Computed values

crystal & case & functional & remark & Fermi contact coupling A$_{iso}$ of ¹⁷O [MHz] & ¹⁷O hyperfine principal value (smallest in magnitude) [MHz] & principal ¹⁷O hyperfine coupling constant of intermediate magnitude [MHz] & principal ¹⁷O HFCC (largest in magnitude) [MHz] \\
\hline
amorphous indium-gallium oxide (1:5 In:Ga) & O atom (neighbours Ga at 1.88 Å (which has 4 O), Ga at 1.95 Å (4 O), In at 2.29 Å (7 O), In at 2.58 Å (5 O); 3.02 Å from the defect) at an O vacancy holding one H (charge 0; as H on metal; the missing O was bonded to 1 In and 2 Ga; nearest metals Ga at 1.9 Å, In at 2.1 Å, Ga at 2.1 Å, Ga at 3.1 Å and Ga at 3.6 Å) & HSE06 on r2SCAN geometries & not checked against measurements; a learned potential made the glass; this form is never the stable one in HSE06 & -113 & -96.0 & -96.0 & -148 \\